ordered Hg0.5Zn0.5Se in I-42d
functional: r2SCAN+rVV10 and r2SCAN
C11: 77.3 GPa
C12: 53.4 GPa
C13: 52.7 GPa
C33: 73.8 GPa
C44: 28.6 GPa
C66: 29.3 GPa

As2O5 in P41212, holes
functional: r2SCAN with spin–orbit coupling
remark: The holes are so heavy that they may hop rather than move in bands, which the calculation assumes
absolute Seebeck coefficient S(T = 300 K) at doping level N = 1e+18 cm⁻³: 678 uV/K
absolute Seebeck coefficient S(T = 300 K) at doping level N = 1e+19 cm⁻³: 480 uV/K
absolute Seebeck coefficient S(T = 300 K) at doping level N = 1e+20 cm⁻³: 285 uV/K
absolute Seebeck coefficient S(T = 300 K) at doping level N = 1e+21 cm⁻³: 115 uV/K

hexagonal Ni3N, calculated at 300 K
functional: r2SCAN meta-GGA
remark: metallic, and in good metals electrons carry most of the heat; the lattice part leaves out scattering by electrons, so may be too high
electronic part of the thermal conductivity at 300 K derived from the electrical resistivity via the W–F law: 26 W/(m·K)
lattice component of thermal conductivity (κ_l): 6.4 W/(m·K)
k_L (no isotope scattering): 6.6 W/(m·K)
lattice thermal conductivity κ_L for 100 nm grains: 5.1 W/(m·K)
lattice contribution to the thermal diffusivity: 1.8 mm²/s
volumetric specific heat at constant volume: 3.61 MJ/(m³ K)
heat-capacity-weighted phonon–phonon linewidth in per cent of frequency: 0.95

K2Si4O9 in P63/m, conduction-band electrons
functional: HSE06 with spin–orbit coupling
maximum power factor divided by relaxation time at 300 K: 2.9 ×10¹⁰ W/(m K² s)
maximum power factor divided by relaxation time at 600 K: 7.7 ×10¹⁰ W/(m K² s)
maximum power factor divided by relaxation time at 900 K: 15 ×10¹⁰ W/(m K² s)

MnAl2O4 spinel
functional: PBEsol+U
static relative permittivity: 9.1

KCdAu3(CN)6 in P312
functional: r2SCAN meta-GGA
remark: without LO-TO splitting
ω_max(Γ): 2232 cm-1

SrMnSn in P4/nmm, calculated at 300 K
functional: r2SCAN meta-GGA
phonon thermal conductivity in the a direction inside one 100 nm grain: 3.4 W/(m·K)
phonon thermal conductivity in the b direction inside one 100 nm grain: 3.4 W/(m·K)
phonon thermal conductivity in the c direction inside one 100 nm grain: 1.7 W/(m·K)

ordered Ga0.2Al0.8Sb in Imm2, holes
functional: HSE06 with spin–orbit coupling
absolute Seebeck coefficient S(T = 900 K) at doping level N = 1e+18 cm⁻³: 583 uV/K
absolute Seebeck coefficient S(T = 900 K) at doping level N = 1e+19 cm⁻³: 386 uV/K
absolute Seebeck coefficient S(T = 900 K) at doping level N = 1e+20 cm⁻³: 202 uV/K
absolute Seebeck coefficient S(T = 900 K) at doping level N = 1e+21 cm⁻³: 78 uV/K

AgPN2 in I-42d
functional: r2SCAN meta-GGA
Ag-projected mean phonon frequency: 98 cm-1
P-projected mean phonon frequency: 549 cm-1
N-projected mean phonon frequency: 619 cm-1

SrCa2WO6 in R3
functional: r2SCAN meta-GGA
static relative permittivity: 14.4

CaLa4Si3O13 in P63
functional: r2SCAN meta-GGA
maximum effective transverse piezoelectric stress constant of a clamped thin film: 0.55 C/m²

elpasolite Na2LiAlH6, conduction-band electrons
functional: HSE06 with spin–orbit coupling
maximum power factor divided by relaxation time at 300 K: 24 ×10¹⁰ W/(m K² s)
maximum power factor divided by relaxation time at 600 K: 78 ×10¹⁰ W/(m K² s)
maximum power factor divided by relaxation time at 900 K: 130 ×10¹⁰ W/(m K² s)